Computed values

In3AlP3Sb (space group Cm); DFT-HSE06; volumetric mass density: 4.629 g/cc; average nearest-neighbor distance: 2.511 angstrom; a-axis lattice constant: 13.92 angstrom; unit-cell parameter b: 4.199 angstrom; cell length c: 7.303 angstrom; cell angle beta (conventional cell): 99.87 degrees
Ag₃AsSe₄ (space group P-43m), under biaxial strain of -0.8% in the (111) plane; DFT-HSE06 (remark: doubtful); computed band-gap energy: 0.40 eV
AlAuHf (space group Amm2); HSEsol (remark: doubtful: the cells may differ in a second way, such as a distortion that only some of them made, so their differences needn't come from the stated change); D(E) averaged from about 0.4 eV below to about 0.4 eV above EF: 0.400 states/eV per atom
CoRu2Cu (space group P4/mmm); PET-OMat-S (machine-learned potential); average volume per atom: 12.6 Å^3/atom
SnHg₂SiSb₄ (space group I-4); DFT-PBEsol; formation energy: 0.09 eV per atom
Sc₂SiGeTe₆ (space group R3); DD-RSH-CAM; computed band-gap energy: 1.27 eV
AgHTe (space group P2₁/m); optB88-vdW; formation energy: 0.12 eV per atom
KRbSSe (space group P3m1); DFT-HSE06; maximum zone-centre vibrational frequency of the computational cell: 373.9 cm⁻¹